Simulation summary

formula, symmetry, method, remark, enthalpy of formation [eV atom⁻¹]
MgCuAs, P3m1, r2SCAN meta-GGA, -, -0.38
Sr2Zn6Ga3, No. 189, HSE06 hybrid DFT, doubtful: it includes the strain energy of another functional's geometry, -0.25
Ge3Sn4Si, I-42m, OFR2, doubtful: it includes the strain energy of another functional's geometry, 0.05
Na2NiPbO4, No. 10, DFT (PBEsol), -, -1.16
Ba4H4Se4I3Br, Cm, PET-OMat-S (machine-learned potential), -, -1.28
Ir4Pt4Cu3Ni3, P1, r2SCAN meta-GGA, -, 0.04
KAgRuCl6, No. 149, LAK, doubtful: it includes the strain energy of another functional's geometry, -1.17
Ca4Pd3AuAl4Ge4, No. 160, PET-MAD-S 1.6 (machine-learned potential), -, -0.64